Simulation summary

NiRhCoAl (Pmmm, #47); DFT (r2SCAN) (remark: doubtful); enthalpy of formation -0.41 eV/atom
HfTiZrPd (P4mm); SOGGA11; enthalpy of formation -0.34 eV/atom
Ru2CuAl (P4/mmm); PET-OMAD-S (machine-learned potential); enthalpy of formation -0.07 eV/atom
AgCu<sub>3</sub> (P-6m2, #187); hybrid DFT (HSE06); enthalpy of formation 0.10 eV/atom